First-principles data

r²SCAN on r²SCAN+rVV10 geometries gives a C atom (bonded to H and 2 N) of intact adsorbed imidazole on a-SiO<sub>2</sub> (4.1 F/nm²) (adsorbate coverage of 0.69 per nm²) (remark: one small patch, and a learned potential made the glass; the surface is metastable, as it has a lower form) a ground-state partial charge on C from Bader analysis of 1.14 e, a Bader charge on core-ionised C, counting the hole's positive charge of -0.16 e and a Bader electrons gained by the adsorbate upon core-hole creation (overestimates the charge transfer) of 0.14.